DFT results

Crystal, Symmetry, System, Method, Remark, Formation energy [eV]
NbV2Mo, P4/mmm, "neutral Mo vacancy, 32-atom cell, from the pure elements", GAM, doubtful: it includes the strain energy of another functional's geometry, 4.8
TiNiZnIn, F-43m, "neutral Zn vacancy, 32-atom cell, from the pure elements", GAM, doubtful: it includes the strain energy of another functional's geometry, 0.5